Computed values

According to r2SCAN+rVV10, MgCd4Te5 [I-4m2] has a bulk elastic modulus of 42 GPa.